| compound | system | method | ²⁷Al CQ [MHz] | spin density integrated over the atom's Voronoi cell [electrons] |
|---|---|---|---|---|
| corundum (Al2O3) | rhodium at an interstitial site (Rh_i), charge +2, spin 1/2, about Ci symmetry, nucleus: Al with 6 O at 1.82 to 1.99 Å, 3.73 Å from the atom with the most spin, mean of 2 alike | r²SCAN on HSE06 geometries | -3.78 | 0.004 |